Calculated properties

When Ru₃ZnSi₂ [P3̄m1] (gap: HSE06) is calculated with an index that was given by hand (remark: with an index that was given by hand), the mask's difference in best focus between two pitches is 10.8 nm, the thickness for an optical density of 3 at 193 nm is 81 nm, the contrast of the mask's dense lines is 100 %, the film's refractive index n at 193 nm is 4.00 and the film's extinction coefficient k at 193 nm is 1.19.

When SrLaGa₃ [Cmcm] is calculated with r2SCAN, the volume is 26.7 Å³ per atom.

We ran r2SCAN on 1T-titanium ditelluride and found that its net magnetic moment is 0.00 μB per atom.

When Nb2Sn [I4/mmm] is calculated with the bands' velocities (r²SCAN, with PBEsol's spin-orbit correction), the plasma energy in r2SCAN, with any correction for spin-orbit coupling is 3.94 eV.